First-principles data

* carbon dioxide (CO2) (Fm-3m): rVV10 calculated bandgap energy 0.00 eV